Simulation summary

Task: estimate the GGA-PBE result for orthorhombic MgSiN2 (space group Pna21).
Answer: magnetization M 0.00 Bohr magnetons per atom